Simulation summary

Formula & Case & Functional & Remark & Energy relative to the polar Pca21 film [meV per formula unit] \\
\hline
ZrO2 (T phase, P42/nmc symmetry) & epitaxial constraint: polar phase (001), biaxial strain -3%, orientation chosen by lowest energy for this phase & PBEsol & the same calculation in r2SCAN+rVV10 missed its lab check & -11.6 \\